DFT results

orthorhombic Hg$_{3}$S$_{2}$Se (Cmc2$_{1}$) was studied in Stillinger-Weber (force field), where its lowest Γ-point phonon frequency excluding acoustic modes (imaginary reported as negative) equals 51.17 cm^-1.
Within PBEsol, rhombohedral CuNi$_{2}$Ru (R3m) is found to have a lowest Γ-point phonon frequency excluding acoustic modes (imaginary reported as negative) of 94.90 cm^-1.
Within PBEsol, hexagonal Mg$_{3}$Sc$_{3}$Y (P6$_{3}$/m) is found to have a lowest Γ-point phonon frequency excluding acoustic modes (imaginary reported as negative) of 61.79 cm^-1.
Within SevenNet-0 (machine-learned potential), Rb2IrO2F4 (C2/m) is found to have a lowest Γ-point phonon frequency excluding acoustic modes (imaginary reported as negative) of 55.09 cm^-1.
ZrVS4 (Pc) was studied in SevenNet-l3i5 (machine-learned potential) (remark: doubtful: it relaxed to a cell whose proportions differ from the given one's by over 8%), where its lowest Γ-point phonon frequency excluding acoustic modes (imaginary reported as negative) equals 85.75 cm^-1.
rhombohedral CrInO$_{2}$ (R$\bar{3}$m) was studied in SevenNet-l3i5 (machine-learned potential), where its lowest Γ-point phonon frequency excluding acoustic modes (imaginary reported as negative) equals 51.91 cm^-1.
Within LDA, rhombohedral SSeSnZn (R3m) is found to have a lowest Γ-point phonon frequency excluding acoustic modes (imaginary reported as negative) of 38.31 cm^-1.
Within PBEsol, trigonal C$_{4}$SiTiW$_{2}$ (P3m1) is found to have a lowest Γ-point phonon frequency excluding acoustic modes (imaginary reported as negative) of 62.85 cm^-1.